DFT results

## ordered Hf₀.₅Zr₀.₅O₂ (Pc, monoclinic), Ga_Hf-Y_Zr complex, an ordered alloy, in its lowest form at each charge
hybrid DFT (HSE06) results
remark: not checked against measurements
formation energy relative to the unstrained crystal at -1.5% hydrostatic volume strain, defect charge 0: 170 meV
formation energy relative to the unstrained crystal at +1.5% hydrostatic volume strain, defect charge 0: -175 meV
ΔE_form (-2% biaxial strain, (001) plane, q = 0): 205 meV
ΔE_form (+2% biaxial strain, (001) plane, q = 0): -278 meV
formation energy relative to the unstrained crystal at -1% strain under [100] uniaxial stress, defect charge 0: -8 meV
formation energy relative to the unstrained crystal at +1% strain under [100] uniaxial stress, defect charge 0: -2 meV

## quartz (silica) (P3₂21, trigonal), V_Si-Hᵢ complex, in its lowest form at each charge
hybrid DFT (HSE06) results
remark: the supercell may bias an open shell's anisotropy; depends on the cell's size; not checked against measurements
change in defect formation energy at -1.5% volumetric strain under hydrostatic deformation, charge state +1, Fermi level at the VBM: -62 meV
change in defect formation energy at +1.5% volumetric strain under hydrostatic deformation, charge state +1, Fermi level at the VBM: 104 meV
strain-induced shift in formation energy under -2% in-plane biaxial strain on (001), q = +1, EF = E_VBM: 88 meV
strain-induced shift in formation energy under +2% in-plane biaxial strain on (001), q = +1, EF = E_VBM: 128 meV
formation energy at -1% strain under [100] uniaxial stress relative to the unstrained crystal, charge state +1, energetically most favourable orientation, Fermi level at the valence band maximum: -45 meV
formation energy at +1% strain under [100] uniaxial stress relative to the unstrained crystal, charge state +1, energetically most favourable orientation, Fermi level at the valence band maximum: -32 meV

## diamond cubic silicon, Sn_Si-Te_Si complex, in its lowest form at each charge
hybrid DFT (HSE06) results
formation energy relative to the unstrained crystal at -1.5% hydrostatic volume strain, defect charge 0: 196 meV
formation energy relative to the unstrained crystal at +1.5% hydrostatic volume strain, defect charge 0: -193 meV
E_f(ε) − E_f(0) for charge state q = 0, biaxial strain ε = -2% in the (001) plane, most favorable orientation: 257 meV
ΔE_form (-1% strain, uniaxial stress ∥ [110], q = 0, most stable orientation): 41 meV
ΔE_form (+1% strain, uniaxial stress ∥ [110], q = 0, most stable orientation): -130 meV

## wurtzite AlN (P63mc), Be on Al's site next to Hf on Al's site, in its lowest form at each charge
hybrid DFT (HSE06) results
remark: not checked against measurements
change in defect formation energy at -1.5% volumetric strain under hydrostatic deformation, charge state -1, Fermi level at the VBM: 95 meV
change in defect formation energy at +1.5% volumetric strain under hydrostatic deformation, charge state -1, Fermi level at the VBM: -97 meV
strain-induced shift in formation energy under -2% in-plane biaxial strain on (001), q = -1, EF = E_VBM: 438 meV
strain-induced shift in formation energy under +2% in-plane biaxial strain on (001), q = -1, EF = E_VBM: -526 meV
formation energy at -1% strain under [100] uniaxial stress relative to the unstrained crystal, charge state -1, energetically most favourable orientation, Fermi level at the valence band maximum: 79 meV
formation energy at +1% strain under [100] uniaxial stress relative to the unstrained crystal, charge state -1, energetically most favourable orientation, Fermi level at the valence band maximum: -101 meV